* an O vacancy near the interface of Al2O3 on As-terminated GaAs(001), 5.9 Å into the amorphous Al2O3 from interface 1, the upper As-terminated (001) face of GaAs against Al2O3, at a site bonded to 3 Al: r2SCAN meta-GGA (remark: one site in one model; one charge is only metastable; includes a wider rearrangement of the stack; not converged with the cell's size; a lower structure may be missing; the same calculation in HSE06 missed its lab check) transition level above valence band of GaAs (+2/0) -0.83 eV